Calculated properties

HfC in Fm3̄m, #225, In diffusion via vacancies, substituting for Hf, as a complex with a vacant Hf site / PBEsol on r2SCAN geometries (remark: not checked against measurements; a lower resting form isn't counted) / E_b(solute–vacancy), with E_b > 0 for attraction: 1.89 eV
NiSi in Pnma, #62, Sb diffusion via vacancies, at a Si lattice site with a paired Si vacancy, cell axes ordered b < a < c / r²SCAN (remark: not checked against measurements) / E_b(solute–vacancy), with E_b > 0 for attraction: 0.53 eV
NbB2 in P6/mmm, La migration by the vacancy mechanism, on Nb's site, paired with a vacancy of Nb / PBEsol on r2SCAN geometries (remark: not checked against measurements) / E_b(solute–vacancy), with E_b > 0 for attraction: 0.02 eV
PtAl₂ in Fm3̄m, #225, La diffusion via vacancies, substituting for Al, as a complex with a vacant Al site / r²SCAN (remark: not checked against measurements; may not be converged with the cell's size; the host rearranges differently round the pair and the lone vacancy) / E_b(solute–vacancy), with E_b > 0 for attraction: 1.58 eV
Ti₃SiC₂ in P6₃/mmc, #194, In diffusion via vacancies, substituting for Si, as a complex with a vacant Si site / PBEsol on r2SCAN geometries (remark: not checked against measurements) / E_b(solute–vacancy), with E_b > 0 for attraction: -0.01 eV
Mo₃Al in Pm3̄n, #223, Co diffusion via vacancies, substituting for Mo, as a complex with a vacant Mo site / RPBE on r2SCAN geometries (remark: not checked against measurements) / E_b(solute–vacancy), with E_b > 0 for attraction: 0.40 eV
Nb₄N₃ in I4/mmm, #139, Zr diffusion via vacancies, substituting for Nb, as a complex with a vacant Nb site / r²SCAN (remark: not checked against measurements) / E_b(solute–vacancy), with E_b > 0 for attraction: 0.05 eV
Ni₂Al₃ in P3̄m1, #164, K diffusion via vacancies, substituting for Ni, as a complex with a vacant Ni site / optB86b-vdW on r2SCAN geometries (remark: not checked against measurements; the host rearranges differently round the pair and the lone vacancy; in the lowest pair an atom of Al has filled the Ni vacancy and left its own site empty) / E_b(solute–vacancy), with E_b > 0 for attraction: 2.53 eV
NiAl in Pm3̄m, #221, Si diffusion via vacancies, begun from Si on an Ni site and an Ni vacancy, lowest pair configuration with Si relocated to an Al site / RPBE on r2SCAN geometries (remark: not checked against measurements; the host rearranges differently round the pair and the lone vacancy) / E_b(solute–vacancy), with E_b > 0 for attraction: 0.13 eV
WC in P6̄m2, #187, Fe diffusion via vacancies, substituting for W, as a complex with a vacant W site / r²SCAN (remark: not checked against measurements) / E_b(solute–vacancy), with E_b > 0 for attraction: 0.22 eV
V2AlC in P63/mmc, Pt migration by the vacancy mechanism, on Al's site, paired with a vacancy of Al / optB86b-vdW on r2SCAN geometries (remark: not checked against measurements) / E_b(solute–vacancy), with E_b > 0 for attraction: -0.01 eV
RuTi in Pm3̄m, #221, Sb diffusion via vacancies, substituting for Ti, as a complex with a vacant Ti site / RPBE on r2SCAN geometries (remark: not checked against measurements) / E_b(solute–vacancy), with E_b > 0 for attraction: 0.28 eV
Nb₂N in P3̄1m, #162, Na diffusion via vacancies, substituting for Nb, as a complex with a vacant Nb site / RPBE on r2SCAN geometries (remark: not checked against measurements) / E_b(solute–vacancy), with E_b > 0 for attraction: 0.40 eV
IrO2 in P42/mnm, Li migration by the vacancy mechanism, on Ir's site, paired with a vacancy of Ir / r²SCAN (remark: not checked against measurements; a structure wasn't relaxed in its final electronic state) / E_b(solute–vacancy), with E_b > 0 for attraction: 0.03 eV
Pd₂Si in P6̄2m, #189, Re diffusion via vacancies, substituting for Pd, as a complex with a vacant Pd site / RPBE on r2SCAN geometries (remark: not checked against measurements) / E_b(solute–vacancy), with E_b > 0 for attraction: 0.20 eV
Ti2N in P42/mnm, Fe migration by the vacancy mechanism, on Ti's site, paired with a vacancy of Ti / optB86b-vdW on r2SCAN geometries (remark: not checked against measurements) / E_b(solute–vacancy), with E_b > 0 for attraction: 0.46 eV